Simulation summary

YMn2Si2 in I4/mmm, constrained to the ScMn2Si2 lattice by r2SCAN meta-GGA → magnetic moment per atom 0.84 Bohr magnetons per atom
Sc2Se2Te in R-3m by DFT-LDA → enthalpy of formation -1.55 eV per atom
TiAg<sub>2</sub> in Cmcm, #63 by HSE06 hybrid DFT (remark: not the ground state; doubtful: it includes the strain energy of another functional's geometry) → ΔE relative to P4/nmm 74.68 meV/atom
LaY<sub>2</sub>Ga in P4/mmm, #123 by HSE06 hybrid DFT → DOS near E<sub>F</sub> (about ±0.2 eV) 0.796 states/eV per atom, average electron speed at the Fermi level 3.545 10⁵ m/s